Calculated properties

Crystal & Symmetry & Case & Theory & Remark & Result \\
\hline
atomic O on the Si-terminated hexagonal MoSi2(10-11) surface & - & 7 O* per cell, areal density 9.8 nm⁻², weakest-binding O at its minimum-energy site, other O* staying adsorbed & rev-vdW-DF2 & the layer reconstructs the surface, and other reconstructions may be lower & wavenumber ν̃ of the lowest of three localised oxygen vibrations in a static lattice 241 cm^-1; second lowest of the three O normal-mode frequencies in a rigid host 463 cm^-1; frequency ν of the stiffest of the three localized O modes with the host held fixed 623 cm^-1 \\
pre-reaction complex of the gas-phase protolysis Mo(NH2)2Cl2 + NH3 → Mo(NH2)3Cl + HCl & - & in the S = 1 spin state & ωB97X-D3(BJ) & - & length of the Mo–Cl bond that is cleaved in the reaction 2.38 Å; Mayer bond index of the Mo-Cl bond that the reaction cleaves 0.94; length of the H–N bond that is cleaved in the reaction 1.02 Å; Mayer bond index of the H-N bond that the reaction cleaves 0.95; r(Mo–N) for the bond made in the reaction 2.21 Å; Mayer bond order of the new Mo–N bond made by the reaction 0.49 \\
4H-silicon carbide & P6_3mc, #186 & O-on-C substitution next to C on the Si site, 4H polytype, charge +1, spin 1/2, on the hexagonal site of C and the quasi-cubic site of Si, about Cs symmetry, nucleus: C with 4 Si at 1.88 to 1.90 Å, 4.42 Å from the atom with the most spin & DD-PBE0 on HSE06 geometries & - & carbon-13 contact hyperfine coupling 17.9 MHz; axial component b of the carbon-13 hyperfine tensor (A∥ = a + 2b) 1.75 MHz; Voronoi spin population of the atom 0.018 electrons \\
diffusion of the interstitial N along the (101)[010] symmetric tilt grain boundary in θ-CuAl2 & - & - & DFT-r2SCAN & not checked against measurements; a lower structure of the clean boundary exists & migration energy along [010] 2.65 eV; migration energy along [-101] 2.65 eV; lowest activation energy for migration along the boundary minus that in the bulk 0.87 eV; migration barrier in the easiest direction minus the bulk's, plus the segregation energy 0.36 eV \\
Ge dangling-bond defect of the Ge_2O≡Ge type near the interface of Al2O3 on Ge(001) & - & 0.3 Å into the Ge from interface 2, the lower (001) face of Ge against Al2O3, total charge 0, reaction: Ge-H → H in one of that atom's back bonds & r²SCAN + transition-state theory with a kT/h prefactor & one path at one site in one model; the products have a lower arrangement; not checked against measurements & log10 kr (s⁻¹, ZPE-corrected, T = 125 °C) 9.6; log10 kr (s⁻¹, ZPE-corrected, T = 400 °C) 11.2 \\
the reaction Cu(P(CH3)3)(acac)* + H* → Cu(P(CH3)3)* + Hacac* on Al/Cu-terminated η2-CuAl(001) (axes b < c < a) & - & Hacac: acetylacetone (enol), acac: acetylacetonate & r²SCAN+rVV10//rev-vdW-DF2 & the same calculation in rev-vdW-DF2 missed its lab check; the path's real top is probably higher; only an estimate, as no saddle converged & barrier height from the separately adsorbed reactants 1.59 eV \\
amorphous ZrO2 on an amorphous Al2O3 substrate & - & Zr atom (bonded to 5 O at 2.01 to 2.12 Å; 3.6 Å from the defect's centre; 0.8 Å into the amorphous ZrO2 from the interface) at an O vacancy (charge +2; 4.1 Å into the amorphous ZrO2 from the interface) in a stack & DFT-HSE06 & one small model of the interface; includes a wider rearrangement of the stack & IAO partial charge on Zr in the ground state 1.71 e \\
shorted metal-ferroelectric-metal structure of Pca2_1 ZrO2(001) with Ti-terminated TiN(111) as top and bottom electrodes & - & 8 cation planes thick, rock-salt TiN strained to fit the film, abrupt single-domain model, polarization counted from cubic fluorite, with 1/2 F added for each outermost cation at its top interface & r²SCAN+rVV10 & not checked against measurements; a band edge is near the Fermi level in r2SCAN+rVV10, so carriers may spill into the film; electrons in the film probably pin an interface's barrier; such voltages were far off in lab checks, mostly with the wrong sign & built-in voltage (ΦBn,top − ΦBn,bottom)/q at D = 0 0.25 V \\
atomic hydrogen on W(100) & - & H coverage 1.2 atoms/nm², lowest-energy site & r²SCAN+rVV10 on rescaled rev-vdW-DF2 geometries & the same calculation in rev-vdW-DF2 missed its lab check on pure metals & reaction energy for 1/2 H2(g) → H(ads) (negative means exothermic) -1.02 eV \\
SiHCl3(ads) on TiSi2(111) (C54 phase, Si-terminated, precovered with N(CH3)2 at 3.7 × 10¹⁴ cm⁻²) & - & surface cell area 1.36 nm² & rev-vdW-DF2 & - & d_Cl–Si of the adsorbed species 2.05 Å; d_Si–H of the adsorbed species 1.48 Å \\
α-cristobalite SiO2(101) slab with single (Q3) silanols at a coverage of 4.9 nm⁻² & - & surface O atom (bonded to Si, and to Si of the adsorbate; 0.3 Å below the adsorbate-free surface's top heavy atom) beside the adsorbed product of the step O-Si(OEt)3* + O3 → O-Si(OEt)2(OCHMe-OOOH)* (earlier: Si(OEt)4 binds at O-H and loses OEt as EtOH), θ = 0.61 nm⁻² & r²SCAN on r²SCAN+rVV10 geometries & the product may have lower forms & ground-state Bader charge of O -1.63 e; Bader atomic charge q(O) in the core-hole final state, hole charge counted -0.91 e \\
iridium dioxide & P4_2/mnm, #136 & B at a vacancy trap on the Ir sublattice, boron with 3 O in its first coordination shell & DFT-r2SCAN & not checked against measurements & Eb of interstitial B to the vacancy (no ZPE, Eb > 0 for attraction) 4.78 eV; interstitial B–vacancy binding energy including zero-point energy (positive = attractive) 4.77 eV \\
pristine TiN (100) facet & - & surface Ti atom (bonded to 5 N, and to Br of the adsorbate; 0.1 Å above the adsorbate-free surface's top heavy atom; one of 2 alike) beside reacted Br2 (split into 2 × Br (on Ti)), θ = 0.86 nm⁻² & PBEsol ΔSCF on r²SCAN+rVV10 geometries & its lab check passed, but had no case like this; its calibration, in a metal, may not carry over; other products may be lower & Ti 2p3/2 core-level binding energy (CLBE, Fermi-level reference, aligned to one measured peak) 455.15 eV \\
shorted metal-ferroelectric-metal structure of Pca2_1 Hf0.5Zr0.5O2(001) with Ti-terminated TiN(111) as top and bottom electrodes & - & 8 cation planes thick, ordered alloy, rock-salt TiN strained to fit the film, abrupt single-domain model, polarization counted from cubic fluorite, with 1/2 O removed and 1/2 F added for each outermost cation at its top interface, polarized toward the top interface & PBEsol on r²SCAN+rVV10 geometries & not checked against measurements; the reference film became distorted at an interface & shift in the top-electrode electron injection barrier, referenced to the stoichiometric interface 0.35 eV \\
Si(111), with one H on each top Si atom & - & etch step (*Si)SiBr3 + HBr(g) → *SiH + SiBr4(g) (HBr breaking the last Si-Si back bond; once the site has reacted with 2 HBr), 1.15 nm² cell & HSE06-D3(BJ)//r²SCAN+rVV10 & not checked against measurements & energy change on adsorption of the intact reactant (negative if bound) -0.27 eV \\
hydroxylated bixbyite Y2O3(111), with 3.1 bridging OH per nm² & - & reaction O-Y(C5H5)2* + H2O → O-Y(C5H5)(OH)* + CpH (co-reactant's ligand exchange; following O-H* + YCp3 → O-Y(C5H5)2* + CpH; the grafted Y is bonded to one O and one OH of the surface), 1.94 nm² cell & transition-state theory on rev-vdW-DF2//r²SCAN+rVV10 & r2SCAN+rVV10 missed its lab check on barriers; the barrier may be largely the molecule's release from another site & base-10 logarithm of the per-site rate (s⁻¹, per free site) of barrier crossing from the gas at 1 Torr and 200 °C 2.8; base-10 logarithm of the per-site rate (s⁻¹, per free site) of barrier crossing from the gas at 1 Torr and 300 °C 2.8; base-10 logarithm of the per-site rate (s⁻¹, per free site) of barrier crossing from the gas at 1 Torr and 400 °C 2.8; log k (base 10, s⁻¹) referenced to the adsorbed state, T = 100 °C 0.3; log k (base 10, s⁻¹) referenced to the adsorbed state, T = 200 °C 3.0; log k (base 10, s⁻¹) referenced to the adsorbed state, T = 300 °C 4.7 \\